Computed values

| Formula | Space group | Functional | Result |
|---|---|---|---|
| Sc2NiPdC | P4/mmm | r2SCAN meta-GGA | ρλ figure of merit along the worst transport axis 24.4 ×10⁻¹⁶ Ω m² |
| Ti6Rh2N | P2_1/c, monoclinic | r2SCAN meta-GGA | ρλ figure of merit along the worst transport axis 19.2 ×10⁻¹⁶ Ω m² |
| ScV2Ga4 | I4/mmm | r2SCAN meta-GGA | ρλ figure of merit along the worst transport axis 48.3 ×10⁻¹⁶ Ω m² |
| Ca2LaNi8Pt | R-3m | r2SCAN meta-GGA | ρλ figure of merit along the worst transport axis 19.4 ×10⁻¹⁶ Ω m²; current spin polarisation P 2 % |